DFT results

CoPdNi$_{4}$ intermetallic (C2/m, no. 12) by HSE06 (remark: doubtful: the cells may be in different spin or electronic states, so their differences needn't come from the stated change) => density of states within about 0.2 eV of the Fermi level 0.315 states/eV per atom, spin polarisation near the Fermi level -30.74 %, largest spin moment on one atom 2.105 μB